formula  system  method  remark  Si–O distance for the bond formed in the reaction, in the product [angstrom]  H–O distance for the bond formed in the reaction, in the product [angstrom]
amorphous SiO2 surface with an OH density of 4.1 nm⁻²  reaction O-SiHMe2* + H2O → O-SiMe2(OH)* + H2 (co-reactant's ligand exchange; following O-H* + SiH2Me2 → O-SiHMe2* + H2; the grafted Si is bonded to one O of the surface), 1.45 nm² cell  r2SCAN+rVV10  one patch of a glass that a learned potential made  1.65  0.98